DFT results

Q: What does revPBE give for NiAuMg2 intermetallic (P4/mmm) ((110)-plane biaxial strain: +0.5%)?
A: The V/N is 17 Å³/atom.